When the monoclinic YAl7N8 (001) surface [Cm, no. 8] (Al2N termination above N, from the bulk band edges) is calculated with HSE, the electron affinity is 2.22 eV.
We ran r²SCAN on the orthorhombic CaLaCuSe2S (010) surface [Cmcm, no. 63] (Ca termination above 2 Se, from the bulk band edges) and found that its electron affinity is 2.57 eV.